(001)-oriented SrTiO$_3$/BaTiO$_3$ perovskite superlattice, 3 and 1 cation planes in turn, stress-free
functional: r²SCAN+rVV10
remark: not checked against measurements
E$_{form}$ from 0.75 perovskite-type SrTiO$_3$ and 0.25 perovskite-type BaTiO$_3$: 12.1 meV per formula unit

bare copper(111), (cyclopentadienyl)tris(dimethylamido)hafnium adsorbed on a full inhibitor layer of 3-hexyne (bound by hexyne → C6H9* + ½ H2; 2.7 per nm²), 1.48 nm² cell
functional: transition-state theory on r²SCAN+rVV10
remark: not checked against measurements; the inhibitors move aside, over an unknown barrier; with estimated vibrations
Arrhenius activation energy E$_a$,des for desorption of the intact molecule, T = 250 °C: 0.74 eV
log10 of the prefactor of molecular desorption in s⁻¹ at 250 °C: 19.1
log10 of the rate coefficient for molecular desorption in s⁻¹ at 150 °C: 10.3
log10 of the rate coefficient for molecular desorption in s⁻¹ at 250 °C: 12.0

melt-quenched amorphous InGaZnO$_4$ (quench rate 270 K/ps), O atom (bonded to 3 In and 1 Zn at 1.98 to 2.33 Å), defect-free, quenched sample 1
functional: LAK on r²SCAN geometries
remark: such values missed their lab check; a learned potential made the glass
¹⁷O quadrupole coupling constant (C_Q): 3.43 MHz

bare MgO(100), etch step *OH + *OH → *O + H2O(g) (H2O forming from OH and a neighbouring OH; once the site has reacted with 2 HF), 1.41 nm² cell
functional: r²SCAN+rVV10
remark: the saddle covers only a later part of the step
O-H distance at the transition state (a bond that the reaction forms): 1.39 Å
oxygen–hydrogen separation in the transition state for the bond that breaks: 1.07 Å
O-Mg distance at the transition state (a bond that the reaction breaks, shortest of 5): 2.02 Å
O-Mg distance at the transition state (a bond that the reaction breaks, longest of 5): 4.21 Å